* Nb3CrAl2C2 (P3m1): DFT (PBEsol) bulk modulus 186 GPa
* WRh3 (#59): hybrid DFT (HSE06) DOS within ~0.2 eV of EF 0.623 states/eV per atom
* LaCuO3(100) surface (#57), 8.0-Å-thick slab: DFT (r2SCAN) calculated direct band gap 0.958 eV
* cesium hexachloroplumbate(IV) (#147), neutral O at an interstitial site (O_i), 27-atom supercell: DFT (r2SCAN) calculated largest energy gap near the Fermi level 2.501 eV, calculated HOMO-LUMO energy gap ΔEHL 1.221 eV
* Hg3Zn3SeTe5 (#6), Hg-site Cu (Cu_Hg) (site 3 of 3), 1 of 6 replaced: DFT (r2SCAN) a-axis lattice constant 6.186 Å, lattice parameter b 4.393 Å, lattice parameter c 13.17 Å, mean distance between the dopant and its 4 nearest neighbours 2.570 Å, relative change in volume per atom -3.081 %
* Sr6ZrO8 (#225): DFT (r2SCAN) me* 0.53 m₀
* Co2HfSi2 (#139): DFT (PBEsol) DOS within ~0.4 eV of EF 0.549 states/eV per atom
* Rb3MgH5 (#140): MN15 calculated largest energy gap near the Fermi level 5.240 eV, calculated HOMO-LUMO energy gap ΔEHL 5.240 eV
* NbFePd14 (#123): hybrid DFT (HSE06) DOS within ~0.4 eV of EF 0.552 states/eV per atom, spin polarisation in the vicinity of the Fermi level -28.34 %, largest local magnetic moment (spin contribution) 3.847 μ_B
* triclinic copper tungstate(100) surface, 4.6-Å-thick slab: DFT (PBEsol) (remark: not the ground state; doubtful: differences from other cells or methods may come from unequal k-meshes, smearings or other settings) largest local magnetic moment (spin contribution) 0.267 μ_B
* TaV2Pt (#40): DFT (r2SCAN) ΔEf -0.45 eV atom⁻¹
* Ca8BiSb5 (#82), Sb-site Sn (Sn_Sb) (site 1 of 2), 1 of 10 replaced: AM05 energy of substitution 1.20 eV